Computed values

Compound	Symmetry	System	measured	Theory	Result
Ge₃C	P3m1	-1.6% equibiaxial strain in (0001)	-	DFT-LDA	mean density of states in a window of roughly ±0.2 eV centred on EF 0.227 states/eV per atom
Hg₂AsCl	R3m	-	-	revPBE+D3(BJ)	ΔEf -0.08 eV atom⁻¹
CaZnAsI	P3m1	-	-	HSE	computed minimum direct band gap 0.527 eV
Rb₂PbO₃	Cmc2₁	-2% equibiaxial strain in (001)	-	PET-MAD-S 1.6 (machine-learned potential)	ΔE vs. the undeformed cell 4.899 meV per atom; mean in-plane normal stress in the tension-positive convention -1.996 GPa
Pb₃Ge₅	Pm	-	-	PET-OMAD-S (machine-learned potential)	volume 28.2 A^3/atom
AuSn₂	I4/mmm	-1.2% equibiaxial strain in (001)	unstrained AuSn2 (Pbca): band gap = 0 eV (a metal, no gap)	GGA-PBE	computed bandgap 0.00 eV
K₃VBi₂O₉	P4/mmm	-	-	GGA-PBEsol	magnetic moment 0.03 μB/atom
scheelite SrWO4	I41/a	+3.6% uniaxial strain along [001]	unstrained SrWO4 (I41/a): refractive index = 1.8719 (at 589 nm, along c)	GGA-PBEsol	lowest Γ-point phonon frequency excluding acoustic modes (imaginary reported as negative) 63.22 cm⁻¹; one-third of the trace of the high-frequency dielectric tensor 3.579; direction-averaged n(0) 1.892; signed birefringence (nε − nω) 0.019